{"compound": "wurtzite Al0.83Sc0.17N with La on 16.7% of the cation sites", "system": "stress-free, one quasi-random Al32Sc8La8N48 cell, lowest unconstrained path found for polarization reversal in 48 formula units", "method": "HSE06 on r²SCAN+rVV10 geometries", "remark": "not checked against measurements; the path passes a structure below both polar states", "polarisation switching barrier [meV per formula unit]": 14.2}
{"compound": "hexafluorobutadiene adsorbed on amorphous SiO2 with 4.1 Si-CH3 per nm²", "system": "undissociated, 0.69 molecules/nm²", "method": "RPBE-D3//r²SCAN+rVV10", "remark": "not checked against measurements; one small patch, and a learned potential made the glass; at best metastable, as a reacted form is lower in r2SCAN+rVV10", "Ead (negative values indicate attraction to the surface) [eV]": -0.34}
{"compound": "surface reaction MoO2I2(ads) + B(ads) → MoO2I(ads) + BI(ads) on Mo(110)", "method": "r²SCAN+rVV10//rev-vdW-DF2", "remark": "the same calculation in rev-vdW-DF2 missed its lab check", "Ea relative to separately adsorbed reactants [eV]": 1.16}
{"compound": "Ru(0001) (clean surface)", "system": "reaction [C6H17N2Si]* + HfCp2Cl2 → Cl* + [C6H17N2Si]Hf(C5H5)2Cl* (HfCp2Cl2 = dichlorobis(cyclopentadienyl)hafnium) at a full inhibitor layer of bis(dimethylamino)dimethylsilane (bound by SiMe2(NMe2)2 → SiC6H17N2* + ½ H2; 1.9 per nm²), 1.57 nm² periodic slab model", "method": "optB88-vdW//r²SCAN+rVV10", "remark": "not checked against measurements", "adsorbed-product state energy with respect to the isolated reactants [eV]": 0.18}
{"compound": "amorphous HfO2 with 6.7 OH per nm²", "system": "tetrakis(dimethylamido)hafnium adsorbed on a full inhibitor layer of (dimethylamino)trimethylsilane (bound by SiMe3(NMe2) + H* → SiC3H9* + C2H7N; 2.5 per nm²), 1.19 nm² cell", "method": "transition-state theory on optB88-vdW//r²SCAN+rVV10", "remark": "not checked against measurements; one patch of a glass that a learned potential made; with estimated vibrations", "Arrhenius parameter Ea of molecular desorption at 250 °C [eV]": 1.10, "log10 of the rate coefficient for molecular desorption in s⁻¹ at 150 °C": 5.9, "log10 of the rate coefficient for molecular desorption in s⁻¹ at 250 °C": 8.5, "log10 of the rate coefficient for molecular desorption in s⁻¹ at 350 °C": 10.1}
{"compound": "the gas-phase dissociative electron attachment e⁻ + MoCp2(NH2)2 → MoCp(NH2)2 + Cp⁻", "method": "ωB97M-V//ωB97X-D3(BJ)", "remark": "not checked against measurements; a ground state's spin is unsure", "thermodynamic threshold (T = 0 K) [eV]": 0.53}
{"compound": "bare monoclinic ZrO2(-111)", "system": "reaction Zr* + TaF5(g) → [1 Ta in Zr's place, with 1 F adsorbed]* + ZrF4(g) at a top Zr atom (originally bonded to 6 O), 1.33 nm² cell", "method": "r²SCAN+rVV10", "remark": "not checked against measurements", "calculated reaction energy of the conversion reaction [eV]": -0.67}
{"compound": "substitutional Cl at a site 4.3 Å below the Rh(111) surface", "method": "RPBE on rescaled rev-vdW-DF2 geometries", "remark": "the same calculation in rev-vdW-DF2 missed its lab check on pure metals", "ΔE for host + HCl(g) → host with Cl replacing one Rh + ½ H2(g) + Rh(s) [eV]": 3.97}